Computed values

When La,H-codoped monoclinic Hf0.5Zr0.5O2 (P21/c) with La on 3.12% of cation sites and H on 1.56% of anion sites (stress-free, one quasi-random Zr16Hf15LaO63H cell) is calculated with r²SCAN+rVV10, the average transverse effective charge Z*T of La is 4.17 e, the average transverse effective charge Z*T of Hf is 5.18 e, the average transverse effective charge Z*T of Zr is 5.25 e, the average transverse effective charge Z*T of O is -2.62 e and the average transverse effective charge Z*T of H is -0.94 e.